DFT results

DD-r²SCAN run on monoclinic HfO2 (P21/c), Re on Hf's site, net spin 2 μB at charge +1 and 3 μB at charge 0 finished: mass-weighted displacement ΔQ between charge states +1 and 0 = 4.18 amu^½ Å, largest atomic displacement between the +1 and 0 charge states = 0.39 angstrom
DD-r²SCAN run on β-trisilicon tetranitride (P63/m, no. 176), V_N defect, 3-coordinate N site, mean N–Si bond length 1.74 Å, spin-only moments 1 μB (charge 0) and 0 μB (charge -1), charge 0 in a higher-lying local minimum finished: mass-weighted displacement ΔQ between charge states 0 and -1 = 1.70 amu^½ Å, largest atomic displacement between the 0 and -1 charge states = 0.24 angstrom
HSE06 run on low quartz (silicon(IV) oxide), Pd_Si defect, M_tot = 2 μ_B at q = 0, M_tot = 1 μ_B at q = -1, metastable state at q = 0 (remark: a lower state was found) finished: mass-weighted displacement ΔQ between charge states 0 and -1 = 4.01 amu^½ Å, largest atomic displacement between the 0 and -1 charge states = 0.32 angstrom
r2SCAN run on diamond cubic elemental silicon (Fd-3m, no. 227), As_Si-C_Si complex, M_tot = 0 μ_B at q = +1, M_tot = 1 μ_B at q = 0 (remark: the pair isn't bound at some charges) finished: mass-weighted displacement ΔQ between charge states +1 and 0 = 3.40 amu^½ Å, largest atomic displacement between the +1 and 0 charge states = 0.50 angstrom